Calculated properties

| crystal | symmetry | functional | result |
|---|---|---|---|
| NaAlSe2 | C2 | PBEsol | static k value 4.8 |
| BaLaCuS2Te | Cmcm | PBEsol+D3 | average volume per atom 27.7 Å^3/atom |